DFT results

amorphous In$_2$O$_3$, O atom (bonded to 4 In; 2.91 Å from the defect) at interstitial H (charge +1; as a hydroxyl; nearest metals In at 2.5 Å, In at 2.6 Å, In at 2.7 Å, In at 2.8 Å and In at 3.0 Å) by LAK on r2SCAN geometries (remark: such values missed their lab check; a learned potential made the glass) => ¹⁷O C_Q -1.88 MHz
amorphous In-Ga-Zn-O (In:Ga:Zn = 1:1:4), O atom (bonded to 2 In and 1 Zn; 2.86 Å from the defect) at an O vacancy (charge 0; the missing O was bonded to 1 In, 1 Ga and 2 Zn; nearest metals Ga at 1.6 Å, Zn at 1.7 Å, In at 2.4 Å, Zn at 2.6 Å and Zn at 3.3 Å) by r²SCAN (remark: such values missed their lab check; a learned potential made the glass) => ¹⁷O C_Q 5.24 MHz, asymmetry η$_Q$ of the quadrupole coupling tensor 0.48
amorphous InGaZnO4, O atom (bonded to 1 In and 2 Ga at 1.83 to 2.15 Å), defect-free, quenched sample 6 by LAK on r2SCAN geometries (remark: such values missed their lab check; a learned potential made the glass) => ¹⁷O C_Q 4.93 MHz
amorphous Ga$_2$O$_3$, O atom (bonded to 3 Ga; 2.82 Å from the defect) at interstitial H (charge +1; as a hydroxyl; nearest metals Ga at 2.4 Å, Ga at 2.5 Å, Ga at 2.5 Å, Ga at 2.7 Å and Ga at 2.8 Å) by LAK on r2SCAN geometries (remark: such values missed their lab check; a learned potential made the glass) => ¹⁷O C_Q 6.35 MHz
amorphous In-Ga-Zn-O (In:Ga:Zn = 5:1:6), O atom (bonded to 1 In and 3 Zn; 3.02 Å from the defect) at an O vacancy holding one H (charge -1; as H on metal; the missing O was bonded to 4 In; nearest metals In at 1.7 Å, In at 2.2 Å, In at 2.3 Å, In at 2.6 Å and In at 3.7 Å) by LAK on r2SCAN geometries (remark: such values missed their lab check; a learned potential made the glass; it may ionize in a larger cell; metals trap two of the electrons, and in HSE06 such forms are almost never as stable as charge +1; the sign means little, as η is near 1) => ¹⁷O C_Q -1.28 MHz
amorphous In-Ga-Zn-O (In:Ga:Zn = 1:1:2), O atom (bonded to 2 In, 1 Ga and 1 Zn; 2.65 Å from the defect) at interstitial H (charge -1; as H on metal; nearest metals Zn at 1.5 Å, In at 2.0 Å, In at 3.3 Å, Zn at 3.6 Å and In at 3.7 Å) by HSE06 on r2SCAN geometries (remark: such values missed their lab check; a learned potential made the glass; usually not the lowest form at this charge; includes a lasting rearrangement of the glass) => ¹⁷O C_Q 3.57 MHz
amorphous In-Ga-Zn-O (In:Ga:Zn = 2:1:2), O atom (bonded to 2 In and 1 Ga; 2.59 Å from the defect) at interstitial H (charge -1; as a hydroxyl; nearest metals Zn at 2.6 Å, In at 2.7 Å, In at 2.7 Å, In at 2.8 Å and Zn at 3.0 Å) by LAK on r2SCAN geometries (remark: such values missed their lab check; a learned potential made the glass; metals trap two of the electrons, and in HSE06 such forms are almost never as stable as charge +1; includes a lasting rearrangement of the glass) => ¹⁷O C_Q 4.83 MHz
amorphous In-Ga-Zn-O (In:Ga:Zn = 5:1:3), O atom (bonded to 2 In and 2 Zn; 3.48 Å from the defect) at interstitial H (charge -1; as a hydroxyl; nearest metals In at 2.4 Å, In at 2.6 Å, In at 2.6 Å, Ga at 2.7 Å and In at 3.0 Å) by r²SCAN (remark: such values missed their lab check; a learned potential made the glass; the structure isn't a minimum in HSE06; it may ionize in a larger cell; metals trap two of the electrons, and in HSE06 such forms are almost never as stable as charge +1) => ¹⁷O C_Q 3.35 MHz, asymmetry η$_Q$ of the quadrupole coupling tensor 0.65
amorphous In-Ga-Zn-O (In:Ga:Zn = 4:1:1), O atom (bonded to 2 In and 1 Ga; to 3 In and 1 Ga without the defect; 3.87 Å from the defect) at interstitial H (charge -1; as a hydroxyl; nearest metals In at 2.4 Å, Zn at 2.6 Å, In at 2.8 Å, In at 2.8 Å and In at 3.1 Å) by HSE06 on r2SCAN geometries (remark: such values missed their lab check; a learned potential made the glass; metals trap two of the electrons, and in HSE06 such forms are almost never as stable as charge +1; includes a lasting rearrangement of the glass) => ¹⁷O C_Q 5.43 MHz
amorphous In-Ga-Zn-O (In:Ga:Zn = 1:2:1), O atom (bonded to 1 In and 2 Ga; 2.81 Å from the defect) at an O vacancy (charge +2; the missing O was bonded to 2 In and 1 Ga; nearest metals In at 2.4 Å, Ga at 2.6 Å, Ga at 2.8 Å, In at 3.0 Å and Ga at 3.2 Å) by r²SCAN (remark: such values missed their lab check; a learned potential made the glass) => ¹⁷O C_Q 4.80 MHz, asymmetry η$_Q$ of the quadrupole coupling tensor 0.78
amorphous In-Zn oxide (In:Zn = 1:3), O atom (bonded to 1 In and 3 Zn at 1.96 to 2.43 Å), defect-free, quenched sample 3 by r2SCAN with semicore states (remark: such values missed their lab check; a learned potential made the glass; the sign means little, as η is near 1) => ¹⁷O C_Q -3.49 MHz
amorphous In-Ga-Zn-O (In:Ga:Zn = 2:2:1), O atom (bonded to 3 In and 1 Zn at 2.08 to 2.47 Å), quenched structure 6, no defects by HSE06 on r2SCAN geometries (remark: such values missed their lab check; a learned potential made the glass) => ¹⁷O C_Q 4.28 MHz